First-principles data

At the PBE+D3 level, ordered GeS1.25Se0.75 (space group Cm) shows a N(E) within ~0.4 eV of E_F of 0.211 states/eV per atom. At the HSE level, TiCrSe2 (space group P-3m1) shows a total magnetic moment per atom of 1.00 μB/atom. At the HSE06@PBE level, K2Au2GeSe4(001) surface (space group Fddd) (film 11.8 angstroms in thickness) shows a calculated smallest valence-to-conduction band gap at the same k-point of 2.497 eV. According to r²SCAN, Sr2PdO3(100) surface (space group Immm) (film 3.6 angstroms in thickness) (remark: doubtful: it includes the strain energy of another functional's geometry) has a surface energy per unit area of 0.95 J m-2. At the GGA-PBEsol level, an antimony atom occupying a tellurium lattice site (4-fold site) in a sheet of LaTe3 (site fraction 1/24) shows an a-axis lattice constant of 4.287 angstrom, a lattice constant b of 6.013 angstrom, a thickness between the outermost atoms of 7.874 angstrom and a change in the in-plane area per atom of 2.090 %. According to PET-MAD-S 1.6+D3(BJ) (machine-learned potential), a two-dimensional crystal of ordered GaSe0.5S0.5 (space group C2/m) (2 ML) has a cleaving energy of 0.31 J m-2. At the GGA-PBEsol level, CaMgSi(010) surface (space group Pnma) (film 4.4 angstroms in thickness) shows an average nearest-neighbor distance ⟨d_NN⟩ of 2.712 angstrom, a height difference between the highest and lowest nuclei in the film of 2.192 angstrom and a minimum distance between any two atoms of 2.627 angstrom. At the GGA-PBEsol level, rhombohedral LaAlO3(11-20) surface (film 8.0 angstroms in thickness) shows a CBM depth below vacuum of 2.45 eV.